Q: What does PBEsol+SOC give for tetragonal TaTiSi [P4/mbm, no. 127] (1/1 superlattice)?
A: The DOS within ~0.4 eV of E_F is 0.617 states/eV per atom.